First-principles data

PET-OMat-S (machine-learned potential) gives Hf₃Zr₃PtSb₂ (space group P6̄2m) ((112̄0) biaxial strain, ε = -1%) a volume per atom of 21.5 Å3/atom. HSE predicts that Ga₂Sc₄N₃P₃ (space group P3m1) has a volume per atom of 18.0 Å3/atom. GGA-PBEsol predicts that ordered Cd₀.₈Zn₀.₂S (space group R3m) ((0001) biaxial strain, ε = +2.4%) has a volume per atom of 24.3 Å3/atom. r²SCAN predicts that ordered Cd₀.₂₅Hg₀.₇₅Te (space group I4̄2m) ((100) biaxial strain, ε = +2%) has a volume per atom of 35.8 Å3/atom.